crystal, space group, functional, result
orthorhombic Ag2 Na1 P1 S4, I222, r2SCAN+rVV10, total magnetic moment per atom 0.0 Bohr magnetons per atom
AgAlS2, R-3m, HSEsol, total magnetic moment per atom 0.0 Bohr magnetons per atom
monoclinic B2 Li2 Se5, C2/c, r²SCAN, QTAIM atomic charge q(Se) -0.70 e
monoclinic B2 Mn1 O4, C2/c, r2SCAN+U+rVV10, mean atomic volume 8 Å³ per atom
monoclinic Ca1 Li2 Se4 Th1, Pm, r²SCAN, mean atomic volume 27 Å³ per atom
tetragonal Au1 Ba1 Bi1 Ca1, P4/nmm, r²SCAN, QTAIM atomic charge q(Au) -1.15 e
orthorhombic Ni1 Sn1 Te1, Pmn2_1, r²SCAN, total magnetic moment per atom 0.0 Bohr magnetons per atom
tetragonal BAsO4 (boron arsenate), I-42m, r2SCAN+rVV10, total magnetic moment per atom 0.0 Bohr magnetons per atom